First-principles data

## CdSn9Sb2O24 [P2]
r²SCAN results
average electron effective mass: 0.22 mₑ

## Li₂Hg₂Al [#107], wavelength: 350, thickness: 10
PBEsol, for the best-conducting or the mean polarisation results
E_pl of the lowest plasmon mode (best-conducting or average polarization): 9.81 eV

## LiHgO [#12]
rev-vdW-DF2 results
cell volume per atom: 18.3 Å³/atom

## NaZn₄P₃ [#123]
r2SCAN+rVV10 results
frequency of the lowest-lying optical mode: 12 cm^-1
top of the phonon spectrum at Γ with the LO–TO correction applied: 324 cm^-1
in-phase vibration frequency of Na and its periodic replicas: 72 cm^-1

## α-Ga₂O₃ [#167], temperature: 300
r²SCAN results
maximum directional lattice thermal conductivity at 300 K from the Boltzmann transport equation with r2SCAN: 16.98 W/m-K
worst-direction phonon thermal conductivity k_ph at 300 K (Boltzmann transport, r2SCAN): 14.19 W/m-K
κ_L anisotropy (max/min) at 300 K from the r²SCAN phonon BTE: 1.20
mean κ_lat at 300 K with no phonon–isotope scattering (r2SCAN phonon BTE): 15.24 W/m-K
average frequency-normalised phonon broadening at 300 K at the r2SCAN level: 2.0 %
r2SCAN BTE coherent share of κ_lat at 300 K: 4 %

## Cs₄SbP₃ [#47]
a learned potential, harmonic, on a structure that the potential relaxed and DFT didn't results
lowest zone-center optical phonon frequency (MLIP, imaginary shown as negative): -17 cm^-1
highest zone-centre mode wavenumber from an ML force field neglecting LO/TO splitting: 520 cm^-1
lowest phonon frequency at cell-doubling wavevectors from a machine-learning potential (negative if imaginary): -20 cm^-1
imaginary soft-mode frequency from an ML potential (most negative value, 0 if none): -20 cm^-1
maximum phonon frequency (machine-learning potential): 520 cm^-1

## Y₂B₃C₂ [#65]
anisotropic Eliashberg theory in r2SCAN results
anisotropic Migdal–Eliashberg critical temperature T_c calculated with r²SCAN: 3.8 K

## Hf₃HgB₄ [#187]
PBEsol results
minimum eigenvalue of the electron-phonon resistivity tensor ρ_e-ph at 300 K: 8.04 μΩ cm
ratio of the largest to the smallest principal resistivity: 9.24
electron-phonon resistivity at 77 K in the Ziman approximation: 1.79 μΩ cm
phonon-limited TCR at 300 K: 0.394 % per K
electron momentum relaxation time at 300 K (Drude model): 23.4 fs
plasma frequency (PBEsol): 4.27 eV

## Na₃AsS₄ [#31]
r²SCAN results
theoretical band gap: 2.67 eV

## Rb₂Al₂Sb₂O₇ [#164]
r²SCAN results
average electron effective mass: 0.76 mₑ

## Sc4Zr4Pt7Cu [P-43m]
r2SCAN, from the optical spectrum results
intraband plasma frequency: 5.23 eV

## BiF₃ [#44]
vdW-DF-cx results
magnetic moment per atom: 0.00 μB per atom

## Li2GeO3 [Cmc21]
r2SCAN, averaged at 300 K results
average hole effective mass: 3.84 mₑ

## AlSiTe3 [P-31m]
optB86b-vdW results
formation enthalpy: -0.26 eV/atom

## SrLa₃GeSe₃ [#221], element: La
r²SCAN results
principal component of the electric field gradient at the lanthanum nucleus: -10.53 10²¹ V/m²
La quadrupolar asymmetry parameter η_Q: 0.00
quadrupole coupling constant C_Q of ¹³⁹La: 52.47 MHz
position of the highest-frequency ¹³⁹La NQR line: 11.24 MHz

## Tc2Al3 [P-3m1]
r²SCAN results
magnetic moment per atom: 0.00 μB per atom

## ScSiTe3 [P-31m]
r2SCAN+rVV10 results
cell volume per atom: 30.6 Å³/atom

## CaGaCH [#129]
r²SCAN results
ρ: 3.89 g/cm³
decomposition energy (negative if stable): 451 meV atom⁻¹
atomization energy per atom: 3.74 eV/atom

## ScPS₄ [#2]
r2SCAN+D4 results
min. optical phonon freq. (Γ point): 96 cm^-1
top of the phonon spectrum at Γ with the LO–TO correction applied: 630 cm^-1

## LaTaON2 [Cc]
r²SCAN results
theoretical band gap: 1.63 eV
observed: LaTaON2 (perovskite): optical gap = 2.0 eV (powder, 298 K, diffuse reflectance onset)

## SnI2O6F2 [P21]
r2SCAN+rVV10 results
ρ: 5.29 g/cm³
decomposition energy (negative if stable): -23 meV atom⁻¹
atomization energy per atom: 3.38 eV/atom

## NaBaOI [#129]
r2SCAN+rVV10 results
static k value: 9.4

## Cs₃Rh₆Bi₂As₄ [#139]
r²SCAN results
spin polarization of the current (negative for minority spin): 0.0 %
smallest principal plasma frequency: 0.70 eV
maximum plasma frequency over all directions: 3.68 eV
ρ × λ: 28.8 10⁻¹⁶ Ω m²
(ρλ)_min (best transport axis): 19.6 10⁻¹⁶ Ω m²
ρ_0λ along the worst transport axis: 456.5 10⁻¹⁶ Ω m²

## K₂PtI₄ [#123]
r²SCAN results
ρ: 4.35 g/cm³
decomposition energy (negative if stable): 25 meV atom⁻¹
atomization energy per atom: 2.82 eV/atom